Simulation summary

At the r2SCAN meta-GGA level, C15b InCu₄Yb shows a smallest copper–copper separation d_min of 2.52 Å, a Cu–In nearest-neighbor distance of 2.97 Å and an Yb–Cu nearest-neighbor distance of 2.97 Å. At the r²SCAN+U level, triclinic BaPuO₄(OH)·H₂O (P1̄, no. 2) shows an O–H nearest-neighbor distance of 0.97 Å, a Pu–O nearest-neighbor distance of 1.86 Å and a Ba–O nearest-neighbor distance of 2.65 Å. According to r2SCAN meta-GGA, trigonal Cu₂LaRbP₂ (P3̄m1, no. 164) has a Cu–P nearest-neighbor distance of 2.37 Å, a La–P nearest-neighbor distance of 3.06 Å and a Rb–Cu nearest-neighbor distance of 3.51 Å. At the r2SCAN meta-GGA level, tetragonal CuNi₄La₂Sb₃ (P4̄m2, no. 115) shows a Ni–Cu nearest-neighbor distance of 2.48 Å, a Ni–Sb nearest-neighbor distance of 2.48 Å and a La–Ni nearest-neighbor distance of 3.30 Å.